Computed values

Calculations on Ca4CI4 (I4/mmm) (at 4.5 GPa) with r2SCAN yield a change in volume of -9.495 %. Calculations on WMoSe4 (P-6m2) (-1.2% biaxial strain parallel to (0001)) with PBE+D3(BJ) yield a hole mass (harmonic mean over directions) of 0.968 m_e, an energy relative to the unstrained cell of 4.294 meV/atom and a mean in-plane stress, positive in tension of -2.853 GPa.